Computed values

Compound; System; Theory; Remark; Solute segregation energy, referenced to a substitutional site in bulk IrAl (negative values favour segregation) [eV]
substitutional Si at the Al site of the Σ5 (310)[001] symmetric tilt grain boundary in CsCl-type IrAl; on an Al site at a distance of 2.0 Å from the grain boundary plane, 1 solute atom per 0.85 nm² of boundary; r²SCAN; not checked against measurements; -0.64